Calculated properties

1. Fe2CoAl4 (I4/mmm): LAK (remark: doubtful: it includes the strain energy of another functional's geometry) formation energy 0.01 eV/atom
2. Mg2CoCd3 (R-3m): MACE-MPA-0 (machine-learned potential) formation energy 0.08 eV/atom